DFT results

Task: estimate the r2SCAN result for CsCo2As2 (I4/mmm, #139).
Answer: magnetic moment 0.0 μB per atom